Computed values

With DFT (PBEsol), we obtain for a K atom occupying a Ba lattice site in Ba3P (space group #162) (1 out of 18) a substitution energy of 0.5 eV.
Calculations on the (100) surface plane of tetragonal LaVO4 (space group #141) (11.3 Å thick film) with DFT (PBE) yield a ⟨dNN⟩ of 1.843 angstrom, a separation of the film's two opposite outermost atomic planes of 10.04 angstrom and a shortest nearest-neighbor distance of 1.676 angstrom.